Calculated properties

## monoclinic HfO2 (P21/c), La on Hf's site next to Nb on Hf's site, charge +1, spin 1/2, about C1 symmetry, nucleus: O with 1 O at 2.09 Å and 4 Hf at 2.20 to 2.50 Å, with the most spin
PBEsol on HSE06 geometries results
isotropic ¹⁷O hyperfine coupling a: -52.0 MHz
axial ¹⁷O hyperfine coupling b (A∥ = a + 2b): -64.5 MHz
quadrupole coupling eQVzz/h of ¹⁷O: -5.76 MHz
net spin on the atom (in its Voronoi cell): 0.409 electrons

## θ-Al2O3 (C2/m, No. 12), H–Ga defect pair (H_i–Ga_Al), charge 0, spin 1/2, on the Al site with 4 O at a mean 1.77 Å, about C1 symmetry, nucleus: O with 1 Ga at 1.83 Å and 2 Al at 1.83 to 1.86 Å, 2.24 Å from the atom with the most spin
HSE06 hybrid DFT results
remark: this charge is never the stable one
isotropic ¹⁷O hyperfine coupling a: -50.2 MHz
axial ¹⁷O hyperfine coupling b (A∥ = a + 2b): -8.83 MHz
quadrupole coupling eQVzz/h of ¹⁷O: 3.81 MHz
field-gradient asymmetry η: 0.77
net spin on the atom (in its Voronoi cell): 0.050 electrons
net s spin on the atom (in its PAW sphere): 0.006 electrons